Calculated properties

crystal & symmetry & system & functional & remark & result \\
\hline
amorphous In-Ga mixed oxide with a molar In-to-Ga ratio of 1:1 & - & O atom (bonded to 1 In and 2 Ga; 3.53 Å from the defect) at interstitial H (charge -1; as a hydroxyl; nearest metals Ga at 2.3 Å, Ga at 2.5 Å, In at 2.5 Å, In at 3.2 Å and In at 3.2 Å) & LAK on r2SCAN geometries & such values missed their lab check; a learned potential made the glass; metals trap two of the electrons, and in HSE06 such forms are almost never as stable as charge +1; includes a lasting rearrangement of the glass; the sign means little, as η is near 1 & quadrupole coupling C_Q of ¹⁷O 5.55 MHz \\
Ir & Fm-3m & randomly placed Hf atoms on Ir sites, 2.9 per 100 lattice sites & PBEsol & - & typical distance from Hf to the nearest Hf 4.52 Å; typical distance from Hf to the nearest Ir 2.71 Å; typical distance from Ir to the nearest Ir 2.69 Å \\
bare monoclinic HfO2(-111) & - & reaction NH3 → NH2* + H* (dissociative adsorption), 1.31 nm² cell & RPBE//r2SCAN+rVV10 & r2SCAN+rVV10 missed its lab check on barriers & activation barrier (from the adsorbed state) 0.73 eV; transition-state energy (relative to the separated reactants) -0.05 eV; reverse barrier 0.05 eV \\
SiH(NMe2)3 adsorbed on bare wurtzite ZnO(10-10) & - & coverage 0.75 per nm², intact & r2SCAN+rVV10 & partly dissociated, with a bond stretched by over 18%; at best metastable, as a reacted form is lower in r2SCAN+rVV10 & shortest bond from adsorbate N to surface Zn 1.96 Å; shortest bond from adsorbate Si to surface O 1.70 Å; largest change in Si-N bond length on adsorption 0.367 Å; largest change in C-N bond length on adsorption 0.032 Å \\
quartz (SiO$_2$) & No. 154 & Na$_{i}$–Ge$_{Si}$ center, net spin moment: 0 μB for charge +1, 1 μB for charge 0, metastable defect configuration for charge 0 & HISS & one charge is never the lowest (negative U); such values missed their lab check & relaxation energy (charge +1, from the geometry of charge 0) 2.80 eV; Huang Rhys factor (charge +1, from the geometry of charge 0) 96; effective phonon energy (charge +1, along the +1/0 configuration coordinate) 27 meV; effective phonon energy (charge 0, along the +1/0 configuration coordinate) 30 meV; emission width at 0 K (hole capture at charge 0) 0.74 eV \\
amorphous In-Zn mixed oxide with a molar In-to-Zn ratio of 5:1 & - & O atom (bonded to 2 In and 2 Zn at 2.01 to 2.11 Å), undefected host, quenched structure no. 6 & r2SCAN with semicore states & such values missed their lab check; a learned potential made the glass & quadrupole coupling C_Q of ¹⁷O -2.88 MHz \\
gaseous SiF3(dmae) & - & name: (2-dimethylaminoethoxy)trifluorosilane & G0W0@ωB97X-D3(BJ)//ωB97X-D3(BJ) & not checked against measurements & binding energy of occupied level 20 (counted from the highest, with levels of like energy grouped) 20.5 eV; binding energy of occupied level 21 (counted from the highest, with levels of like energy grouped) 22.4 eV; binding energy of occupied level 22 (counted from the highest, with levels of like energy grouped) 24.0 eV; binding energy of occupied level 23 (counted from the highest, with levels of like energy grouped) 24.8 eV; binding energy of occupied level 24 (counted from the highest, with levels of like energy grouped) 29.8 eV; binding energy of occupied level 25 (counted from the highest, with levels of like energy grouped) 31.9 eV \\
diffusion of the pair of substitutional P and a vacancy on Ni sites along the (011) twin boundary in MnP-type NiSi & - & - & r2SCAN & not checked against measurements; a path might leave an antisite behind; the defect's lowest form includes an antisite, and might come apart & migration barrier in the easiest direction minus the bulk's -0.27 eV; migration barrier in the easiest direction minus the bulk's, plus the segregation energy -0.88 eV \\
c-BAs & - & H$_{i}$–C$_{As}$ center, charge 0, C3v symmetry, local vibrational mode: the highest of 9, mainly a stretch of C-H & RPBE at r2SCAN's lattice & rough, as the stretch pulls hard on its neighbours & harmonic wavenumber (64-site cell, one k-point) 1881 cm-1 \\
cubic C & No. 227 & S$_{C}$–Al$_{C}$ center, minimum-energy configuration at every charge state & HSE06 & - & lowest principal value of the elastic dipole (positive if it expands the crystal) (charge 0) 36.0 eV; middle principal value of the elastic dipole (positive if it expands the crystal) (charge 0) 45.3 eV; highest principal value of the elastic dipole (positive if it expands the crystal) (charge 0) 76.6 eV \\
Si/Ti-terminated C54-TiSi$_2$(131) with one Ti atom at 4.6 Å depth replaced by Pt & - & a < b < c setting & BEEF-vdW on rescaled rev-vdW-DF2 geometries & the same calculation in rev-vdW-DF2 missed its lab check on pure metals & substitution energy (Pt taken from solid Pt, Ti returned to solid Ti) 0.93 eV \\
hydroxylated anatase TiO2(001), with 4.7 terminal OH per nm² & - & O atom (bonded to C and Si; accepting an H bond from O) of intact adsorbed Si(nPr)(OMe)3, coverage 0.78 per nm² & HSE06 ΔSCF on r2SCAN+rVV10 geometries & not checked against measurements; the real surface's full reconstruction is left out & core-level O 1s binding-energy shift (relative to O bonded to C and Si in gaseous Si(nPr)(OMe)3) -0.08 eV \\